First-principles data

Formula  Case  Theory  Remark  Final-state energy, EFS, with the bare neutral dangling bond and NH3 in the gas phase as the energy zero [eV]
dangling bond of O3≡Si• type near the SiO2/Si0.75Ge0.25(110) interface (Si0.75Ge0.25 strained to Si)  4.3 Å into the amorphous SiO2 from interface 2, total charge 0, reaction: Si• + NH3 → Si-NH2 + H  r²SCAN  one path at one site in one model; the bonds that change differ from those named; an end point may not be fully relaxed; the products have a lower arrangement; not checked against measurements  -0.16